Computed values

GGA-PBEsol gives HfZrAsP (space group R3m) a density of states within about 0.4 eV of the Fermi level of 0.207 states/eV per atom.